{"formula": "GeHf2N4", "sg": "P21/m", "xc": "DFT (PBEsol)", "volume [Å³/atom]": 14.5}
{"formula": "Sc2InAlN4", "sg": "I-4m2", "case": "+0.8% biaxial strain in the (100) plane", "xc": "DFT (PBEsol)", "volume [Å³/atom]": 11.1}